Computed values

formula & system & theory & remark & Zn 1s binding energy shift without final-state effects, relative to the Zn average in the defect-free film [eV] & initial-state Zn 1s core-level shift (CLS) from the same atom's binding energy in the pristine structure [eV] \\
\hline
amorphous InGaZnO$_{4}$ cooled from the melt at 270 K/ps & Zn atom (bonded to 3 O; to 5 O without the defect; 2.27 Å from the defect) at an O vacancy holding one H (charge +1; as H on metal; the missing O was bonded to 1 In and 2 Zn; nearest metals Zn at 1.8 Å, In at 2.2 Å, Zn at 2.3 Å, In at 2.8 Å and Ga at 3.1 Å) & DFT-r2SCAN & not checked against measurements; a learned potential made the glass; includes a lasting rearrangement of the glass; without the cell's charged background, about 0.2 eV higher per unit of positive charge; with the core hole its sign may differ & 0.75 & 1.10 \\